Computed values

We ran r2SCAN+rVV10 on one Co adatom on the Cu(111) surface biaxially compressed by 1.5% (remark: not checked against measurements) and found that its Ed (hopping, easiest direction) is 0.026 eV.